DFT results

bare (110)-oriented Mo, band of the scissor of NH2 bonded to two Mo (2 modes per cell) at the reacting site after the step N2H4 → NH2* + NH2* (N2H4 dissociates at its N-N bond), cell area 1.1 nm² / DFT-PBEsol (remark: not checked against measurements; the product may have lower forms) / IIR per cell (E ⊥ surface): 57 km/mol
β-phase Si₃N₄ (0001) surface with areal densities of 6.0 NH₂/nm² and 6.0 NH/nm², band of the antisymmetric N-H stretch of NH2 bonded to Hf (3 modes per cell) at the reacting site after the step N-HfCl(NH2)2* + NH3 → N-Hf(NH2)3* + HCl (earlier: HfCl4 binds at N-H and loses Cl as HCl, then NH3 replaces the grafted group's Cl with NH2, releasing HCl (twice)), cell area 1.5 nm² / r²SCAN+rVV10 (remark: not checked against measurements; the product may have lower forms) / IIR per cell (E ⊥ surface): 0.0 km/mol
silicon (001) (clean, 2x1 reconstruction), band of the Ge-N stretch of NH2 bonded to Ge (mixed with the wag of NH2 bonded to Ge; one mode per cell) at the reacting site after the step NH3(g) → NH2* + H* (at neighbouring atoms of two dimers in one row (bare Ge and bare Ge)), cell area 2.4 nm² / DFT-PBEsol (remark: not checked against measurements; the product may have lower forms) / IIR per cell (E ⊥ surface): 48 km/mol
hydroxylated α-Al₂O₃(0001) (15.3 bridging OH/nm²), band of the bend of OH bonded to two Al and Hf (mixed with the bend of OH bonded to two Al; the higher in wavenumber of 2 such; one mode per cell) at the reacting site before the step O-H* + (O)2HfCl2* → (O)3HfCl* + HCl (earlier: HfCl4 binds at O-H and loses Cl as HCl, then the grafted group loses Cl as HCl to another O-H), cell area 1.4 nm² / DFT-PBEsol (remark: not checked against measurements) / IIR per cell (E ⊥ surface): 1.1 km/mol